{"compound": "Ta Σ5(210) with two B", "method": "Our DFT code (PBE)", "grain boundary energy [J/m²]": -1.18, "GB segregation energy [eV per solute]": -2.05, "solute embrittlement potency (EP) [eV per solute]": -1.10}
{"compound": "boron-decorated Σ5(310) boundary of iridium", "method": "VASP (PBEsol)", "grain boundary energy [J/m²]": 0.545, "solute embrittlement potency (EP) [eV per solute]": 0.247, "segregation energy of the least strongly bound solute atom [eV]": -1.90, "e_GB [angstrom]": 0.558}
{"compound": "Co Σ5(310) with Ta", "method": "Our DFT code (PBE)", "grain boundary energy [J/m²]": 0.382, "GB segregation energy [eV per solute]": -1.08, "solute embrittlement potency (EP) [eV per solute]": -0.913, "segregation energy of the least strongly bound solute atom [eV]": -1.08}
{"compound": "Σ5(210) GB in Mo with two B solutes", "method": "VASP (PBEsol)", "grain boundary energy [J/m²]": -3.26, "work of separation W_sep [J/m²]": 5.93, "e_GB [angstrom]": 0.730}
{"compound": "Zr Σ7(21-30) grain boundary with two Cu atoms", "method": "Our DFT code (PBE)", "grain boundary energy [J/m²]": -0.263, "GB segregation energy [eV per solute]": -1.11, "e_GB [angstrom]": 0.558}
{"compound": "V Σ3(112) grain boundary co-doped with B and C", "method": "Our DFT code (PBE)", "grain boundary energy [J/m²]": -0.849, "GB segregation energy [eV per solute]": -0.682, "solute embrittlement potency (EP) [eV per solute]": 0.214}
{"compound": "beryllium-decorated Σ5(210) boundary of tantalum", "method": "VASP (PBEsol)", "grain boundary energy [J/m²]": 0.307, "segregation energy of the least strongly bound solute atom [eV]": -1.89, "e_GB [angstrom]": 0.524}
{"compound": "Al Σ11(113) with Au", "method": "DFT (PBE)", "grain boundary energy [J/m²]": 0.136, "work of separation W_sep [J/m²]": 1.66, "segregation energy of the least strongly bound solute atom [eV]": -0.116, "e_GB [angstrom]": 0.586}
{"compound": "zirconium-decorated Σ5(310) boundary of gold", "method": "Our DFT code (PBE)", "grain boundary energy [J/m²]": 0.147, "work of separation W_sep [J/m²]": 1.56, "segregation energy of the least strongly bound solute atom [eV]": -0.444, "e_GB [angstrom]": 1.17}
{"compound": "Al Σ5(210) STGB with Cu–Zr co-segregation", "method": "Our DFT code (PBE)", "grain boundary energy [J/m²]": -0.017, "GB segregation energy [eV per solute]": -0.611, "e_GB [angstrom]": 0.927}